{"formula": "CdTe", "sg": "F-43m, no. 216", "case": "Na on Cd's site at the Te core of the Frank partial of interstitial type, Burgers vector 1/3⟨111⟩, line along ⟨110⟩, fault plane (111), lowest core structure found, one defect per 18.5 Å of line", "xc": "DFT (r2SCAN)", "shortest interatomic distance from Na in the bulk crystal (charge state -1) [Å]": 2.95, "Löwdin charge of Na in the bulk, charge state -1 [e]": 0.60}
{"formula": "GaN", "sg": "P63mc, no. 186", "case": "interstitial sodium at an a-type threading edge dislocation (TED), Burgers vector 1/3⟨11-20⟩, line along [0001], glide plane (1-100), core structure: 8 ring, one defect per 10.4 Å of line", "xc": "DFT (r2SCAN)", "Na nearest-neighbour distance at the dislocation core (q = +1) [Å]": 2.22, "net atomic charge of Na at the dislocation core from Löwdin population analysis, charge state +1 [e]": 0.81, "distance from the dislocation core center to the most stable site, q = +1 [Å]": 1.4, "Voronoi excess volume, before segregation, of its most favourable core site at charge +1 [%]": 11.1}